First-principles data

G0W0 from r2SCAN, with spin-orbit coupling where it matters, averaged at 300 K, over all directions run on rhombohedral perovskite LaGaO3 finished: mean hole mass by G0W0 = 1.34 mₑ